First-principles data

Compound, System, Theory, Remark, Result
"freestanding (11-20)-oriented film of wurtzite GaN (P63mc, 10 cation layers thick)", "biaxial strain ε = +2%, bare surfaces", r²SCAN+rVV10, not checked against measurements, average bond length of 3-fold coordinated surface N 1.88 angstrom; average Bader charge of surface N_3c -1.53 e
"freestanding (10-10)-oriented film of wurtzite AlN (P63mc, 6 cation layers thick)", "after in-plane lattice relaxation, areas referred to the as-cut slab, bare surfaces", r²SCAN+rVV10, not checked against measurements, average bond length of 3-fold coordinated surface N 1.81 angstrom; average Bader charge of surface N_3c -2.33 e; average bond length of 4-fold coordinated surface N 1.88 angstrom; average Bader charge of surface N_4c -2.43 e